crystal  symmetry  case  functional  result
γ-O2Te  -  +0.75% biaxial strain parallel to (001)  MACE-MPA-0 (machine-learned potential)  energy difference ΔE with respect to the unstrained lattice 0.287 meV/atom; average in-plane stress (tensile positive) 0.357 GPa
orthorhombic F3P3Pb2Ti2  Pmmm, no. 47  -4.5% biaxial strain in (001), no Poisson relaxation  SevenNet-0 (machine-learned potential)  energy difference ΔE with respect to the unstrained lattice 50.69 meV/atom; average in-plane stress (tensile positive) -11.28 GPa
Al6SSe5  -  ultrathin sheet, ε_biax = +1% in plane  PET-OMAD-S (machine-learned potential)  energy difference ΔE with respect to the unstrained lattice 1.599 meV/atom; average in-plane stress σ_2D (+ tensile, − compressive) 0.840 N/m
Mg4ZnO5  R-3m  +3% biaxial strain in the (10-10) plane  rigid-ion Morse (force field)  energy difference ΔE with respect to the unstrained lattice 16.87 meV/atom; average in-plane stress (tensile positive) 9.052 GPa